First-principles data

* Ca6Zn2Ga (space group Immm): r2SCAN volume 30 Å³ per atom
* KNa2BS3 (space group Pmmn): r2SCAN+rVV10 volume 24 Å³ per atom
* HoCo2Ge2 (space group I4/mmm): r2SCAN volume 16 Å³ per atom
* lanthanum cobalt nitride LaCoN3 (space group C2/m): r2SCAN volume 16 Å³ per atom